Computed values

Measurements on TlCl (Pm-3m) find a smallest direct gap of 3.41 eV (CsCl structure, 4.2 K, X6+ to X6-) and a band gap of 3.2 eV (cubic).
Q: What does DFT-HSE06 give for TlCl (Pm-3m)?
A: The computed smallest direct band-gap energy Eg,dir is 2.73 eV, the computed Eg (with SOC) is 2.22 eV and the computed smallest same-k valence-to-conduction gap with SOC is 2.56 eV.

Task: estimate the DFT-HSE06 result for AlHf4N3 (P6_3/mmc).
Answer: computed electronic band gap 0.0 eV

Q: What does DFT-r2SCAN give for PdAl (R-3)?
A: The atomic volume is 14 A^3/atom.

Q: What does r²SCAN+rVV10 give for BaPtAs2 (P2/m)?
A: The σ_abs/V for a small spherical nanoparticle in water at λ = 400–700 nm is 13 μm²/μm³ and the σ_abs/V for a small spherical nanoparticle in water at λ = 700–1350 nm is 2.5 μm²/μm³.

Q: What does DFT-r2SCAN give for Zr6Co23 (Fm-3m)?
A: The N(EF) is 0.68 per eV per atom.

Q: What does DFT-r2SCAN give for PuCo2Si2 (I4/mmm)?
A: The largest spin magnetic moment in an atom-centered sphere is 4.70 μ_B.

Task: estimate the DFT-r2SCAN result for HfTi2Ni (P4/mmm).
Answer: σ_abs/V for a small spherical nanoparticle in water at λ = 400–700 nm 15 μm²/μm³ and σ_abs/V for a small spherical nanoparticle in water at λ = 700–1350 nm 4.3 μm²/μm³

Q: What does r²SCAN+U give for CuWO4 (P2_1/c)?
A: The nearest-neighbour bond length d(W–O) is 1.83 angstrom and the nearest-neighbour bond length d(Cu–O) is 1.88 angstrom.

Q: What does DFT-r2SCAN give for Mo2P3 (P-6m2)?
A: The ε″ (interband, 3 eV) is 14 and the ε″ (interband, 5 eV) is 18.

Q: What does DFT-r2SCAN give for Cu3AmS3 (P-31m)?
A: The 3d orbital population per Cu atom (occupied states) is 9.7, the centroid of the occupied Cu 3d PDOS (EF = 0) is -2.42 eV, the 6d orbital population per Am atom (occupied states) is 2.1, the 5f orbital population per Am atom (occupied states) is 6.6, the centroid of the occupied Am 5f PDOS (EF = 0) is -0.66 eV and the 3p orbital population per S atom (occupied states) is 4.7.

Task: estimate the DFT-r2SCAN result for SrBAsO5 (P3121).
Answer: electron effective mass in the ab plane 0.52 m_e and electron effective mass me* along the c direction 0.59 m_e

Task: estimate the DFT-r2SCAN result for Y3In5 (Cmcm).
Answer: ε″ (interband, 0.5 eV) 71, ε″ (interband, 0.75 eV) 46, ε″ (interband, 1 eV) 39, ε″ (interband, 1.25 eV) 28, ε″ (interband, 1.5 eV) 21 and ε″ (interband, 2 eV) 19